First-principles data

Compound  Symmetry  Theory  Volume [Å³ per atom]
Be2MnN2  P-3m1  r²SCAN  7.9